Computed values

HSE gives CdZnMg4S6 [C2/m] (external pressure of 15 GPa) a calculated min. direct gap of 2.858 eV. LC-ωPBE predicts that ThNa2As2 [P-3m1] has a calculated min. direct gap of 6.491 eV, a Hill shear modulus of 33.51 GPa, a Hill Young's modulus EH of 82.70 GPa, a single-crystal elastic constant C11 of 112.8 GPa, a single-crystal elastic constant C12 of 33.55 GPa and a single-crystal elastic constant C13 of 28.96 GPa. r2SCAN+rVV10 gives Ge4SF6 [R3] (external pressure of 1.5 GPa) a calculated min. direct gap of 3.379 eV. M06 gives Mg2Al2S3Te2 [P-3m1] (-2.4% biaxial strain in the (0001) plane) a calculated min. direct gap of 4.397 eV. evGW0@PBEsol gives Si2ClF5 [I4mm] a calculated min. direct gap of 7.926 eV. HSE12s gives AlSiCN [P3m1] (biaxially strained by +3% in the (11-20) plane) a calculated min. direct gap of 4.732 eV. GGA-PBEsol predicts that NaSbSe2 [R-3m] has a calculated min. direct gap of 0.887 eV. When NaSbSe2 (Fm-3m) is measured, the band gap is 1.3 eV (298 K, approximate). r2SCANh predicts that CsKSb2O4 [C2] has a calculated min. direct gap of 3.392 eV. HSE06+D3(BJ) gives tungstenite (WS2) [P6_3/mmc] (shear strain of +3.6% between the [0001] and [11-20] directions) a calculated min. direct gap of 2.245 eV. In experiments on unstrained WS2 (P63/mmc), the smallest direct gap is 1.98 eV (300 K, A exciton transition energy, exciton binding not added). HSE predicts that ordered In0.75Ga0.25N [P-43m] has a calculated min. direct gap of 0.968 eV. HSE predicts that CaZrO3 [R-3c] (remark: doubtful: two programs disagree under PBEsol) has a calculated min. direct gap of 5.563 eV. evGW0@r2SCAN predicts that ZrRb2Cl6 [P-3m1] has a calculated min. direct gap of 6.734 eV.